Simulation summary

At the GGA-PBEsol level, BaPdRhGe2 [I-4m2] (on the lattice of BaCoRhGe2) shows a density of states within about 0.2 eV of the Fermi level of 0.641 states/eV per atom, a Drude plasma energy (mean over directions) of 4.088 eV, a Drude plasma energy (in the basal plane) of 3.806 eV, a Drude plasma energy (along c) of 4.599 eV, a resistivity times mean free path, ρλ (mean over directions) of 14.16 10⁻¹⁶ Ω m² and a resistivity times mean free path, ρλ (in the basal plane) of 14.48 10⁻¹⁶ Ω m².